crystal  symmetry  system  method  result
tetragonal CsO2  I4/mmm  at 4 GPa  LDA  softest optical mode frequency at q = 0 (negative if unstable) 198.4 cm⁻¹
PbPS3  P2_1/c  -  GGA-PBEsol  E_form -0.46 eV per atom